Calculated properties

Meep, on r²SCAN predicts that tetragonal Fe2MnAl in I4/mmm has a WGP extinction ratio at 248 nm of 24.8 dB and a transmittance of the wire-grid polariser at a wavelength of 248 nm of 45 %.

r²SCAN predicts that the (110) surface plane of La2Ti2O7 pyrochlore has a valence band maximum below the vacuum level of 5.57 eV.